r2SCAN meta-GGA predicts that thiospinel CuZr₂S₄ (100) (terminated by Zr₂S₄ over Cu) has a work function φ of 4.34 eV.
r2SCAN meta-GGA gives layered LiRhO₂ (101̄7) (terminated by half a layer of Li over O) a surface energy per unit area of 1.28 J/m^2.
r2SCAN meta-GGA predicts that Ni₃Pt₄Sn (001) (I4/mmm, #139) (terminated by half a layer of NiSn over 2 Pt) has a magnetic moment within the atomic spheres of the uppermost Ni atoms of 0.80 Bohr magnetons.
r2SCAN meta-GGA predicts that TmFe₄B (0001) (P6/mmm, #191) (terminated by TmFe₂ over 3 Fe and, on the other side, terminated by 3 Fe over TmB₂) has a mean surface energy γ of 2.46 J/m^2 and an average of the principal surface stresses (mean of both faces, tension positive) of 1.0 N/m.
HSE06 hybrid DFT predicts that the In-Al pair (In_Zn–Al_Zn) in zinc monoxide has a defect magnetic moment μ in the q = +2 state of 0 Bohr magnetons.
r2SCAN meta-GGA predicts that rubidium closo-dodecaborate (110) (Fm3̄, #202) (terminated by H (out of B₂H₃) over 2 H, B, B₂H₂ (out of B₂H₃) and B₂H, from the bulk band edges) has an E_vac − E_VBM of 7.59 eV.
HSE06 hybrid DFT gives half-Heusler DyPtSb (311) (terminated by half a layer of Pt over Sb, from the bulk band edges) (remark: 4f levels left out) an E_vac − E_CBM of 3.59 eV.
r2SCAN meta-GGA gives a neutral Zr vacancy (V_Zr) in ScZr₄Se₈ (R3̄m, #166) (Wyckoff position 3b (0, 0, 0.5), in the Zr-rich limit) an unrelaxed E_form of 2.39 eV and a ΔM_tot of 0.0 Bohr magnetons.
r2SCAN with HSE06 band edges gives a Cu antisite on the Al site (Cu_Al) in delafossite copper aluminum dioxide (R3̄m, #166) (remark: further charges may be stable) an emission linewidth at 300 K for electron capture by the 0 charge state of 0.40 eV.
r2SCAN+rVV10 gives boron trisulfide (R3̄c, #167) a formation energy per atom of -0.40 eV per atom. Experimentally, B2S3 (phase not stated) has a formation enthalpy of -240.6 kJ/mol (298 K).
r2SCAN meta-GGA gives the (110) surface of Sr2PdO3 (Immm) (ending in O over Sr2PdO2, from the bulk band edges) an E_vac − E_VBM of 5.05 eV.
r2SCAN with HSE06 band edges predicts that Cu vacancy in CuIn2PS2 (I-4m2) has a (0/1-) thermodynamic transition level above the valence band edge of 0.05 eV and a (0/1-) thermodynamic transition level below the conduction band edge of 0.93 eV.
r2SCAN with HSE06 band edges predicts that a native Mg interstitial (Mgᵢ) in Mg₆SeS₅ (C2/m, #12) (under the most favorable growth conditions for the defect) (remark: further charges may be stable) has a defect formation energy with E_F halfway between the VBM and CBM of 1.78 eV.
r2SCAN meta-GGA predicts that ScRh₃C (110) (Pm3̄m, #221) (terminated by half a layer of Rh over ScRhC) has a tensile surface stress τ averaged over in-plane directions of 2.1 N/m.
r2SCAN+rVV10 predicts that BaCaPdGa (R3m, #160) has a net magnetization of 0.00 μB/atom.
r2SCAN+U gives CrNbF₆ (I4/mmm, #139) a net magnetization of 0.00 μB/atom.